First-principles data

With TASK, we obtain for oxygen vacancy with 2 incorporated fluorine atoms near the interface of amorphous La<sub>2</sub>O<sub>3</sub> on amorphous SiO<sub>2</sub> (in the amorphous La<sub>2</sub>O<sub>3</sub>, 1.8 Å away from interface 1) (remark: one site in one model; a metastable level in HSE06; includes a wider rearrangement of the stack; the same calculation in HSE06 missed its lab check) a (+1/0) charge transition level above the a-La<sub>2</sub>O<sub>3</sub> VBM of 0.36 eV.